{"compound": "3C-silicon carbide", "system": "Ga dopant on a C site (Ga_C), charge -1, no free-carrier scattering, 1e20 defects/cm³", "method": "r2SCAN + T-matrix and Boltzmann transport", "remark": "this method missed its lab check on dopants that give free carriers", "mean phonon-defect scattering rate τ⁻¹ at 2 THz from the mass perturbation V_M alone [ns⁻¹]": 0.32, "mean phonon-defect scattering rate τ⁻¹ at 3 THz from the mass perturbation V_M alone [ns⁻¹]": 2.1, "mean phonon-defect scattering rate τ⁻¹ at 4 THz from the mass perturbation V_M alone [ns⁻¹]": 9.7, "mean phonon-defect scattering rate τ⁻¹ at 6 THz from the mass perturbation V_M alone [ns⁻¹]": 160, "mean phonon-defect scattering rate τ⁻¹ at 8 THz from the mass perturbation V_M alone [ns⁻¹]": 120, "mean phonon-defect scattering rate τ⁻¹ at 12 THz from the mass perturbation V_M alone [ns⁻¹]": 57}
{"compound": "zinc-blende gallium arsenide", "space_group": "F-43m", "system": "Au dopant on a Ga site (Au_Ga), charge -2, no free-carrier scattering, 1e20 defects/cm³", "method": "HSE06 (partly with r2SCAN force constants) + T-matrix and Boltzmann transport", "remark": "the same calculation in r2SCAN missed its lab check on dopants that give free carriers; from a small supercell, whose images affect the defect strongly", "mean phonon-defect scattering rate τ⁻¹ at 0.5 THz from the mass perturbation V_M alone [ns⁻¹]": 0.038, "mean phonon-defect scattering rate τ⁻¹ at 1 THz from the mass perturbation V_M alone [ns⁻¹]": 1.0, "mean phonon-defect scattering rate τ⁻¹ at 1.5 THz from the mass perturbation V_M alone [ns⁻¹]": 20, "mean phonon-defect scattering rate τ⁻¹ at 2 THz from the mass perturbation V_M alone [ns⁻¹]": 69, "mean phonon-defect scattering rate τ⁻¹ at 3 THz from the mass perturbation V_M alone [ns⁻¹]": 25, "mean phonon-defect scattering rate τ⁻¹ at 4 THz from the mass perturbation V_M alone [ns⁻¹]": 7.9}
{"compound": "zinc-blende GeSi", "system": "Fe dopant on a Ge site (Fe_Ge), ordered model, charge -1, 1 unpaired electron, no free-carrier scattering, 1e20 defects/cm³", "method": "PBEsol (partly with r2SCAN force constants) + T-matrix and Boltzmann transport", "remark": "the same calculation in r2SCAN missed its lab check on dopants that give free carriers; leaves out scattering by the defect's spin or reorientation; rough, as its electronic state depends on the k-points; the real, disordered material conducts heat much less well", "mean phonon-defect scattering rate τ⁻¹ at 0.5 THz from the mass perturbation V_M alone [ns⁻¹]": 0.00064, "mean phonon-defect scattering rate τ⁻¹ at 1 THz from the mass perturbation V_M alone [ns⁻¹]": 0.011, "mean phonon-defect scattering rate τ⁻¹ at 1.5 THz from the mass perturbation V_M alone [ns⁻¹]": 0.066, "mean phonon-defect scattering rate τ⁻¹ at 2 THz from the mass perturbation V_M alone [ns⁻¹]": 0.33, "mean phonon-defect scattering rate τ⁻¹ at 3 THz from the mass perturbation V_M alone [ns⁻¹]": 5.0, "mean phonon-defect scattering rate τ⁻¹ at 4 THz from the mass perturbation V_M alone [ns⁻¹]": 7.7}
{"compound": "sapphire (alumina)", "system": "Cl dopant on an O site (Cl_O), charge +1, no free-carrier scattering, 1e20 defects/cm³", "method": "HSE06 (partly with r2SCAN force constants) + T-matrix and Boltzmann transport", "remark": "the same calculation in r2SCAN missed its lab check on dopants that give free carriers", "mean phonon-defect scattering rate τ⁻¹ at 2 THz from the mass perturbation V_M alone [ns⁻¹]": 0.039, "mean phonon-defect scattering rate τ⁻¹ at 3 THz from the mass perturbation V_M alone [ns⁻¹]": 0.21, "mean phonon-defect scattering rate τ⁻¹ at 4 THz from the mass perturbation V_M alone [ns⁻¹]": 0.77, "mean phonon-defect scattering rate τ⁻¹ at 6 THz from the mass perturbation V_M alone [ns⁻¹]": 6.6, "mean phonon-defect scattering rate τ⁻¹ at 8 THz from the mass perturbation V_M alone [ns⁻¹]": 22, "mean phonon-defect scattering rate τ⁻¹ at 12 THz from the mass perturbation V_M alone [ns⁻¹]": 29}
{"compound": "alpha-gallium oxide", "space_group": "R-3c", "system": "Sb dopant on a Ga site (Sb_Ga), neutral, 1e20 defects/cm³", "method": "r2SCAN + T-matrix and Boltzmann transport", "remark": "this method missed its lab check", "mean phonon-defect scattering rate τ⁻¹ at 1.5 THz from the mass perturbation V_M alone [ns⁻¹]": 0.16, "mean phonon-defect scattering rate τ⁻¹ at 2 THz from the mass perturbation V_M alone [ns⁻¹]": 0.65, "mean phonon-defect scattering rate τ⁻¹ at 3 THz from the mass perturbation V_M alone [ns⁻¹]": 8.2, "mean phonon-defect scattering rate τ⁻¹ at 4 THz from the mass perturbation V_M alone [ns⁻¹]": 35, "mean phonon-defect scattering rate τ⁻¹ at 6 THz from the mass perturbation V_M alone [ns⁻¹]": 23, "mean phonon-defect scattering rate τ⁻¹ at 8 THz from the mass perturbation V_M alone [ns⁻¹]": 24}
{"compound": "diamond-cubic germanium", "space_group": "Fd-3m", "system": "substitutional Te (Te_Ge), charge +2, no free-carrier scattering, 1e20 defects/cm³", "method": "PBEsol (partly with r2SCAN force constants) + T-matrix and Boltzmann transport", "remark": "the same calculation in r2SCAN missed its lab check on dopants that give free carriers; from a small supercell, whose images affect the defect strongly; the host's gap nearly or wholly closes in this functional", "mean phonon-defect scattering rate τ⁻¹ at 0.5 THz from the mass perturbation V_M alone [ns⁻¹]": 0.0084, "mean phonon-defect scattering rate τ⁻¹ at 1 THz from the mass perturbation V_M alone [ns⁻¹]": 0.18, "mean phonon-defect scattering rate τ⁻¹ at 1.5 THz from the mass perturbation V_M alone [ns⁻¹]": 2.6, "mean phonon-defect scattering rate τ⁻¹ at 2 THz from the mass perturbation V_M alone [ns⁻¹]": 16, "mean phonon-defect scattering rate τ⁻¹ at 3 THz from the mass perturbation V_M alone [ns⁻¹]": 9.3, "mean phonon-defect scattering rate τ⁻¹ at 4 THz from the mass perturbation V_M alone [ns⁻¹]": 4.0}
{"compound": "c-silicon", "system": "substitutional Ta (Ta_Si), charge +1, Ta relaxed off the site, no free-carrier scattering, 1e20 defects/cm³", "method": "HSE06 (partly with r2SCAN force constants) + T-matrix and Boltzmann transport", "remark": "the same calculation in r2SCAN missed its lab check on dopants that give free carriers; from a small supercell, whose images affect the defect strongly", "mean phonon-defect scattering rate τ⁻¹ at 1 THz from the mass perturbation V_M alone [ns⁻¹]": 1.0, "mean phonon-defect scattering rate τ⁻¹ at 1.5 THz from the mass perturbation V_M alone [ns⁻¹]": 8.8, "mean phonon-defect scattering rate τ⁻¹ at 2 THz from the mass perturbation V_M alone [ns⁻¹]": 86, "mean phonon-defect scattering rate τ⁻¹ at 3 THz from the mass perturbation V_M alone [ns⁻¹]": 180, "mean phonon-defect scattering rate τ⁻¹ at 4 THz from the mass perturbation V_M alone [ns⁻¹]": 78, "mean phonon-defect scattering rate τ⁻¹ at 6 THz from the mass perturbation V_M alone [ns⁻¹]": 72}
{"compound": "rhombohedral indium gallium zinc oxide", "space_group": "R3m", "system": "Ti dopant on an In site (Ti_In), ordered model, charge +1, no free-carrier scattering, 1e20 defects/cm³", "method": "HSE06 (partly with r2SCAN force constants) + T-matrix and Boltzmann transport", "remark": "the same calculation in r2SCAN missed its lab check on dopants that give free carriers; the change in the bonds probably reaches beyond the atoms calculated; the real, disordered material conducts heat much less well", "mean phonon-defect scattering rate τ⁻¹ at 0.5 THz from the mass perturbation V_M alone [ns⁻¹]": 0.0048, "mean phonon-defect scattering rate τ⁻¹ at 1 THz from the mass perturbation V_M alone [ns⁻¹]": 0.072, "mean phonon-defect scattering rate τ⁻¹ at 1.5 THz from the mass perturbation V_M alone [ns⁻¹]": 0.38, "mean phonon-defect scattering rate τ⁻¹ at 2 THz from the mass perturbation V_M alone [ns⁻¹]": 0.96, "mean phonon-defect scattering rate τ⁻¹ at 3 THz from the mass perturbation V_M alone [ns⁻¹]": 11, "mean phonon-defect scattering rate τ⁻¹ at 4 THz from the mass perturbation V_M alone [ns⁻¹]": 16}
{"compound": "zinc-blende indium phosphide", "space_group": "F-43m", "system": "Mn dopant on an In site (Mn_In), charge -1, 5 unpaired electrons, no free-carrier scattering, 1e20 defects/cm³", "method": "HSE06 (partly with r2SCAN force constants) + T-matrix and Boltzmann transport", "remark": "the same calculation in r2SCAN missed its lab check on dopants that give free carriers; leaves out scattering by the defect's spin or reorientation; the change in the bonds probably reaches beyond the atoms calculated", "mean phonon-defect scattering rate τ⁻¹ at 0.5 THz from the mass perturbation V_M alone [ns⁻¹]": 0.012, "mean phonon-defect scattering rate τ⁻¹ at 1 THz from the mass perturbation V_M alone [ns⁻¹]": 0.23, "mean phonon-defect scattering rate τ⁻¹ at 1.5 THz from the mass perturbation V_M alone [ns⁻¹]": 1.7, "mean phonon-defect scattering rate τ⁻¹ at 2 THz from the mass perturbation V_M alone [ns⁻¹]": 9.5, "mean phonon-defect scattering rate τ⁻¹ at 3 THz from the mass perturbation V_M alone [ns⁻¹]": 57}
{"compound": "wurtzite aluminum nitride", "space_group": "P63mc", "system": "Ti dopant on an Al site (Ti_Al), charge +1, no free-carrier scattering, 1e20 defects/cm³", "method": "r2SCAN + T-matrix and Boltzmann transport", "remark": "this method missed its lab check on dopants that give free carriers", "mean phonon-defect scattering rate τ⁻¹ at 2 THz from the mass perturbation V_M alone [ns⁻¹]": 0.073, "mean phonon-defect scattering rate τ⁻¹ at 3 THz from the mass perturbation V_M alone [ns⁻¹]": 0.43, "mean phonon-defect scattering rate τ⁻¹ at 4 THz from the mass perturbation V_M alone [ns⁻¹]": 1.7, "mean phonon-defect scattering rate τ⁻¹ at 6 THz from the mass perturbation V_M alone [ns⁻¹]": 21, "mean phonon-defect scattering rate τ⁻¹ at 8 THz from the mass perturbation V_M alone [ns⁻¹]": 42, "mean phonon-defect scattering rate τ⁻¹ at 12 THz from the mass perturbation V_M alone [ns⁻¹]": 32}
{"compound": "wurtzite zinc oxide", "space_group": "P63mc", "system": "C dopant on an O site (C_O), neutral, 2 unpaired electrons, 1e20 defects/cm³", "method": "r2SCAN + T-matrix and Boltzmann transport", "remark": "this method missed its lab check; leaves out scattering by the defect's spin or reorientation; the change in the bonds probably reaches beyond the atoms calculated; the longest shear waves are probably too slow", "mean phonon-defect scattering rate τ⁻¹ at 0.5 THz from the mass perturbation V_M alone [ns⁻¹]": 4.5e-05, "mean phonon-defect scattering rate τ⁻¹ at 1 THz from the mass perturbation V_M alone [ns⁻¹]": 0.00062}
{"compound": "cubic boron nitride", "space_group": "F-43m", "system": "Si dopant on a N site (Si_N), charge +2, 3 unpaired electrons, no free-carrier scattering, 1e20 defects/cm³", "method": "PBEsol (partly with r2SCAN force constants) + T-matrix and Boltzmann transport", "remark": "the same calculation in r2SCAN missed its lab check on dopants that give free carriers; leaves out scattering by the defect's spin or reorientation; from a small supercell, whose images affect the defect strongly", "mean phonon-defect scattering rate τ⁻¹ at 3 THz from the mass perturbation V_M alone [ns⁻¹]": 0.031, "mean phonon-defect scattering rate τ⁻¹ at 4 THz from the mass perturbation V_M alone [ns⁻¹]": 0.10, "mean phonon-defect scattering rate τ⁻¹ at 6 THz from the mass perturbation V_M alone [ns⁻¹]": 0.63, "mean phonon-defect scattering rate τ⁻¹ at 8 THz from the mass perturbation V_M alone [ns⁻¹]": 2.6, "mean phonon-defect scattering rate τ⁻¹ at 12 THz from the mass perturbation V_M alone [ns⁻¹]": 32, "mean phonon-defect scattering rate τ⁻¹ at 16 THz from the mass perturbation V_M alone [ns⁻¹]": 59}
{"compound": "cubic boron phosphide", "system": "La dopant on a B site (La_B), neutral, La relaxed off the site, 1e20 defects/cm³", "method": "r2SCAN + T-matrix and Boltzmann transport", "remark": "this method missed its lab check; rough, as an atom is too loosely held to be harmonic", "mean phonon-defect scattering rate τ⁻¹ at 1.5 THz from the mass perturbation V_M alone [ns⁻¹]": 0.75, "mean phonon-defect scattering rate τ⁻¹ at 2 THz from the mass perturbation V_M alone [ns⁻¹]": 3.0, "mean phonon-defect scattering rate τ⁻¹ at 3 THz from the mass perturbation V_M alone [ns⁻¹]": 37, "mean phonon-defect scattering rate τ⁻¹ at 4 THz from the mass perturbation V_M alone [ns⁻¹]": 570, "mean phonon-defect scattering rate τ⁻¹ at 6 THz from the mass perturbation V_M alone [ns⁻¹]": 100, "mean phonon-defect scattering rate τ⁻¹ at 8 THz from the mass perturbation V_M alone [ns⁻¹]": 73}
{"compound": "zinc-blende gallium phosphide", "system": "Ta dopant on a Ga site (Ta_Ga), neutral, 2 unpaired electrons, 1e20 defects/cm³", "method": "PBEsol (partly with r2SCAN force constants) + T-matrix and Boltzmann transport", "remark": "the same calculation in r2SCAN missed its lab check; leaves out scattering by the defect's spin or reorientation; from a small supercell, whose images affect the defect strongly", "mean phonon-defect scattering rate τ⁻¹ at 0.5 THz from the mass perturbation V_M alone [ns⁻¹]": 0.030, "mean phonon-defect scattering rate τ⁻¹ at 1 THz from the mass perturbation V_M alone [ns⁻¹]": 0.73, "mean phonon-defect scattering rate τ⁻¹ at 1.5 THz from the mass perturbation V_M alone [ns⁻¹]": 9.7, "mean phonon-defect scattering rate τ⁻¹ at 2 THz from the mass perturbation V_M alone [ns⁻¹]": 120, "mean phonon-defect scattering rate τ⁻¹ at 3 THz from the mass perturbation V_M alone [ns⁻¹]": 27}
{"compound": "C", "space_group": "Fd-3m", "system": "Pd on C's site, charge +1, 1 unpaired electron, no free-carrier scattering, 1e20 defects/cm³", "method": "PBEsol (partly with r2SCAN force constants) + T-matrix and Boltzmann transport", "remark": "the same calculation in r2SCAN missed its lab check on dopants that give free carriers; leaves out scattering by the defect's spin or reorientation; rough, as its spin state depends on the k-points", "mean phonon-defect scattering rate τ⁻¹ at 4 THz from the mass perturbation V_M alone [ns⁻¹]": 4.8, "mean phonon-defect scattering rate τ⁻¹ at 6 THz from the mass perturbation V_M alone [ns⁻¹]": 74, "mean phonon-defect scattering rate τ⁻¹ at 8 THz from the mass perturbation V_M alone [ns⁻¹]": 850, "mean phonon-defect scattering rate τ⁻¹ at 12 THz from the mass perturbation V_M alone [ns⁻¹]": 110, "mean phonon-defect scattering rate τ⁻¹ at 16 THz from the mass perturbation V_M alone [ns⁻¹]": 61, "mean phonon-defect scattering rate τ⁻¹ at 24 THz from the mass perturbation V_M alone [ns⁻¹]": 80}
{"compound": "zinc-blende AlAs", "space_group": "F-43m", "system": "Cl on As's site, charge +2, no free-carrier scattering, 1e20 defects/cm³", "method": "r2SCAN + T-matrix and Boltzmann transport", "remark": "this method missed its lab check on dopants that give free carriers; rough, as an atom is too loosely held to be harmonic", "mean phonon-defect scattering rate τ⁻¹ at 0.5 THz from the mass perturbation V_M alone [ns⁻¹]": 0.0043, "mean phonon-defect scattering rate τ⁻¹ at 1 THz from the mass perturbation V_M alone [ns⁻¹]": 0.072, "mean phonon-defect scattering rate τ⁻¹ at 1.5 THz from the mass perturbation V_M alone [ns⁻¹]": 0.40, "mean phonon-defect scattering rate τ⁻¹ at 2 THz from the mass perturbation V_M alone [ns⁻¹]": 1.5, "mean phonon-defect scattering rate τ⁻¹ at 3 THz from the mass perturbation V_M alone [ns⁻¹]": 13, "mean phonon-defect scattering rate τ⁻¹ at 4 THz from the mass perturbation V_M alone [ns⁻¹]": 34}